Computed values

BaMgBiF (barium magnesium bismuth fluoride) (P4/nmm), (100)-oriented surface, 11.6 Å film by HSE06 hybrid DFT => mean nearest-neighbour (NN) spacing 2.726 Å, slab thickness between the outermost nuclei 9.659 Å, closest atom–atom distance 2.490 Å
CoAg3Al3 intermetallic (R3m), (11-20)-oriented surface, 5.7 Å film by r2SCAN meta-GGA (remark: doubtful: the cells may differ in a second way, such as a distortion that only some of them made, so their differences needn't come from the stated change) => mean nearest-neighbour (NN) spacing 2.571 Å
CaLa2ZrO6 (calcium lanthanum zirconium oxide) (R-3), (11-20)-oriented surface, 6.0 Å film by HSE06 hybrid DFT => mean nearest-neighbour (NN) spacing 2.119 Å, slab thickness between the outermost nuclei 5.127 Å, closest atom–atom distance 1.946 Å
Ti5Ge (titanium germanide) (Cmmm), (100)-oriented surface, 3.9 Å film by r2SCAN meta-GGA => mean nearest-neighbour (NN) spacing 2.661 Å, slab thickness between the outermost nuclei 2.085 Å, closest atom–atom distance 2.659 Å